{"compound": "Al2B3N4P", "space_group": "Imm2", "system": "Si substituting for B (site 1 of 3), 6.67% Si", "method": "GGA-PBE", "lattice constant a [Å]": 2.924, "lattice constant b [Å]": 2.937, "lattice constant c [Å]": 21.08, "mean distance from the doped site to its 4 nearest neighbours [Å]": 1.808, "change in volume per atom [%]": 1.542}
{"compound": "PbFCl", "space_group": "P63/mmc", "system": "O substituting for F, 25% O", "method": "GGA-PBE", "lattice constant a [Å]": 4.171, "lattice constant c [Å]": 8.547, "mean distance from the doped site to its 3 nearest neighbours [Å]": 2.408, "change in volume per atom [%]": -1.050}
{"compound": "hexagonal LiPt₂Sn intermetallic", "space_group": "P6₃/mmc, #194", "system": "Zn at the Li position (Zn_Li), substituted fraction x = 1/8", "method": "GGA-PBE", "lattice constant a [Å]": 4.506, "lattice constant c [Å]": 8.231, "mean distance from the doped site to its 14 nearest neighbours [Å]": 3.084, "change in volume per atom [%]": 0.177}
{"compound": "rhombohedral ordered AlP₀.₅As₀.₅", "space_group": "R3m, #160", "system": "Ge at the P position (Ge_P), +1.2% biaxial strain in the (0001) plane (cubic {111}), 1 in 7 substituted", "method": "GGA-PBEsol", "lattice constant a [Å]": 3.989, "lattice constant c [Å]": 19.22, "mean distance from the doped site to its 4 nearest neighbours [Å]": 2.467, "change in volume per atom [%]": 0.135}
{"compound": "tetragonal ordered CuIn₀.₅Ga₀.₅Se₂", "space_group": "I-4, #82", "system": "Hg at the Ga position (Hg_Ga), substituted fraction x = 1/4", "method": "GGA-PBEsol", "lattice constant a [Å]": 5.660, "lattice constant c [Å]": 11.47, "mean distance from the doped site to its 4 nearest neighbours [Å]": 2.624, "change in volume per atom [%]": 1.210}
{"compound": "tetragonal LiLaBi₂ intermetallic", "space_group": "P4/nmm, #129", "method": "GGA-PBEsol", "lattice constant a [Å]": 4.525, "lattice constant c [Å]": 10.62, "density [g/cm³]": 8.611, "mean distance to the nearest neighbour [Å]": 3.055, "shortest distance between two atoms [Å]": 2.836}
{"compound": "monoclinic ordered PtNiGe₀.₅Si₁.₅", "space_group": "Pm, #6", "system": "Pd at the Pt position (Pd_Pt) (site 1 of 2), Pd doping level: 12.5%", "method": "GGA-PBEsol", "lattice constant a [Å]": 5.375, "lattice constant b [Å]": 3.475, "lattice constant c [Å]": 5.845, "mean distance from the doped site to its 10 nearest neighbours [Å]": 2.634, "change in volume per atom [%]": -0.188}
{"compound": "NbC", "space_group": "F-43m", "method": "GGA-PBE", "lattice constant a [Å]": 4.837}
{"compound": "In3Ga2P3As2", "space_group": "Imm2", "method": "GGA-PBEsol", "lattice constant a [Å]": 4.078, "lattice constant b [Å]": 4.089, "lattice constant c [Å]": 29.05, "density [g/cm³]": 4.981, "mean distance to the nearest neighbour [Å]": 2.475, "shortest distance between two atoms [Å]": 2.404}
{"compound": "hexagonal BaSn₅ intermetallic", "space_group": "P6/mmm, #191", "system": "Sr at the Ba position (Sr_Ba), Sr doping level: 25%", "method": "r2SCAN meta-GGA", "lattice constant a [Å]": 5.411, "lattice constant c [Å]": 7.125, "mean distance from the doped site to its 14 nearest neighbours [Å]": 3.701, "change in volume per atom [%]": -1.090}
{"compound": "SnGeSi8", "space_group": "R3m", "system": "Ga substituting for Sn, 1 in 4", "method": "GGA-PBE", "lattice constant a [Å]": 3.944, "lattice constant c [Å]": 48.77, "mean distance from the doped site to its 4 nearest neighbours [Å]": 2.420, "change in volume per atom [%]": -1.252}
{"compound": "orthorhombic hafnium zirconium nitride (HfZrN)", "space_group": "Pmn2₁, #31", "system": "Ta at the Zr position (Ta_Zr), substituted fraction x = 1/8", "method": "r2SCAN meta-GGA", "lattice constant a [Å]": 3.246, "lattice constant b [Å]": 5.491, "lattice constant c [Å]": 5.222, "mean distance from the doped site to its 3 nearest neighbours [Å]": 2.199, "change in volume per atom [%]": -1.373}
{"compound": "BiCuSeO", "space_group": "P4/nmm", "method": "GGA-PBE", "lattice constant a [Å]": 3.955, "lattice constant c [Å]": 9.104, "density [g/cm³]": 8.572, "mean distance to the nearest neighbour [Å]": 2.439, "shortest distance between two atoms [Å]": 2.351, "lab value": "a = 3.921, c = 8.913 Å (298 K), density 8.9 g/cm³ (298 K, theoretical density from unit cell)"}
{"compound": "orthorhombic titanium ruthenium iridium oxide (TiRuIr₂O₈)", "space_group": "Pmmm, #47", "method": "GGA-PBE", "lattice constant a [Å]": 3.118, "lattice constant b [Å]": 6.447, "lattice constant c [Å]": 6.449}
{"compound": "tetragonal lithium metaaluminate", "space_group": "P4₁2₁2, #92", "system": "Co at the Al position (Co_Al), substituted fraction x = 1/8", "method": "GGA-PBEsol", "lattice constant a [Å]": 5.198, "lattice constant c [Å]": 6.253, "mean distance from the doped site to its 4 nearest neighbours [Å]": 1.853, "change in volume per atom [%]": 0.969}
{"compound": "rhombohedral SnSb₂S₂Te₂", "space_group": "R3m, #160", "system": "Se at the Te position (Se_Te) (3-fold site), substituted fraction x = 1/8", "method": "rev-vdW-DF2", "lattice constant a [Å]": 4.143, "lattice constant c [Å]": 39.25, "mean distance from the doped site to its 3 nearest neighbours [Å]": 2.804, "change in volume per atom [%]": -0.871}